Computed values

Within rev-vdW-DF2, AlGa4As4N (P1) (remark: doubtful: it includes the strain energy of another functional's geometry) is found to have an energy of mixing from Ga4AlN5 and Ga4AlAs5 in the I-4 structure of 81.35 meV/atom.
Within HSE, AlGa4As3N2 (C2) (remark: doubtful: it includes the strain energy of another functional's geometry) is found to have an energy of mixing from Ga4AlN5 and Ga4AlAs5 in the I-4 structure of 184.5 meV/atom.
AlGa4As2N3 (P1) was studied in LDA, where its energy of mixing from Ga4AlN5 and Ga4AlAs5 in the I-4 structure equals 193.8 meV/atom.